DFT results

crystal; symmetry; case; method; result; experimental value
AgAuS; Fddd; ε_biax = -2.4% in the (001) plane; DFT (PBEsol); "lattice constant a 9.325 Å; lattice constant b 9.746 Å; lattice constant c 10.60 Å; density 9.288 g/cm³; mean distance to the nearest neighbour 2.421 Å; shortest distance from S to its first shell of neighbours 2.313 Å"; unstrained AgAuS (petrovskaite): density = 9.44 g/cm³ (X-ray density)
Ga6InAlN8; P-42m; +1% biaxial strain in the (001) plane; DFT (PBEsol); "lattice constant a 4.590 Å; lattice constant c 8.968 Å; density 5.909 g/cm³; mean distance to the nearest neighbour 1.949 Å; shortest distance from N to its first shell of neighbours 1.900 Å; longest distance from N to its first shell of neighbours 2.122 Å"; -
Hf₂N (dihafnium nitride); P4₂/mnm; -; DFT (PBEsol); "lattice constant a 5.288 Å; lattice constant c 3.221 Å; density 13.68 g/cm³; mean distance to the nearest neighbour 2.209 Å; shortest distance from Hf to its first shell of neighbours 2.209 Å; longest distance from Hf to its first shell of neighbours 2.221 Å"; -
Ga6PAs2Sb3; Pm; -; DFT (PBE); "lattice constant a 5.920 Å; lattice constant b 4.204 Å; lattice constant c 12.64 Å; density 5.090 g/cm³; mean distance to the nearest neighbour 2.512 Å; β of the conventional cell 90.03 °"; -
KLaC2O6; Cm; +1.5% biaxial strain in the (001) plane; DFT (PBEsol); "lattice constant a 6.462 Å; lattice constant b 5.258 Å; lattice constant c 8.241 Å; density 3.644 g/cm³; mean distance to the nearest neighbour 1.543 Å; shortest distance from C to its first shell of neighbours 1.250 Å"; -
SrBaRu₂O₆; Fm3̄m; pressure: 8 GPa; DFT (PBE); "lattice constant a 7.889 Å; density 7.076 g/cm³; mean distance to the nearest neighbour 2.136 Å; shortest distance from O to its first shell of neighbours 1.972 Å; longest distance from O to its first shell of neighbours 1.972 Å; change in volume -4.312 %"; -
Pd₅Hg; P3m1; ε_biax = -1% in the (112̄0) plane; DFT (PBE); "lattice constant a 2.870 Å; lattice constant c 26.98 Å; density 12.49 g/cm³; mean distance to the nearest neighbour 2.777 Å; shortest distance from Hg to its first shell of neighbours 2.861 Å; longest distance from Hg to its first shell of neighbours 2.925 Å"; -
Ga₂AlSb₃; Imm2; uniaxial [100] strain of -2%; DFT (PBEsol); "lattice constant a 4.255 Å; lattice constant b 13.02 Å; lattice constant c 6.177 Å; density 5.160 g/cm³; mean distance to the nearest neighbour 2.639 Å; shortest distance from Al to its first shell of neighbours 2.650 Å"; -
ordered ZnS₀.₅Se₀.₅; R3m; -; DFT (PBE); "lattice constant a 3.953 Å; lattice constant c 19.39 Å; density 4.592 g/cm³; mean distance to the nearest neighbour 2.390 Å"; -
CuInO₂ (copper indium oxide); P3m1; uniaxial [0001] strain of +1%; DFT (PBEsol); "lattice constant a 3.425 Å; lattice constant c 5.396 Å; density 6.374 g/cm³; mean distance to the nearest neighbour 2.058 Å; shortest distance from O to its first shell of neighbours 2.003 Å; longest distance from O to its first shell of neighbours 2.201 Å"; -
YFe₁₀Si₂; Immm; -; DFT (PBE); "lattice constant a 4.732 Å; lattice constant b 8.300 Å; lattice constant c 8.346 Å"; -
W₂MoVS₈; Pmm2; -; PBE+D3(BJ); "lattice constant a 3.150 Å; lattice constant b 11.88 Å; lattice constant c 5.463 Å; density 6.261 g/cm³; mean distance to the nearest neighbour 2.378 Å; shortest distance from Mo to its first shell of neighbours 2.384 Å"; -
Nb₃Mo₃PtAl; R3; -; DFT (PBE); "lattice constant a 7.205 Å; lattice constant c 8.779 Å; density 9.955 g/cm³; mean distance to the nearest neighbour 2.597 Å; shortest distance from Mo to its first shell of neighbours 2.522 Å; longest distance from Mo to its first shell of neighbours 3.145 Å"; -
CoTaSi2; Pnma; -; DFT (PBE); "lattice constant a 6.494 Å; lattice constant b 3.822 Å; lattice constant c 8.823 Å"; -
Ta₃VO₁₀; Pm; pressure: 2.5 GPa; DFT (PBEsol); "lattice constant a 3.863 Å; lattice constant b 3.774 Å; lattice constant c 12.66 Å; density 6.779 g/cm³; mean distance to the nearest neighbour 1.856 Å; shortest distance from V to its first shell of neighbours 1.606 Å"; -
Sc₂In₂AlN₅; Imm2; -; DFT (PBEsol); "lattice constant a 3.150 Å; lattice constant b 4.535 Å; lattice constant c 15.75 Å; density 6.148 g/cm³; mean distance to the nearest neighbour 2.183 Å"; -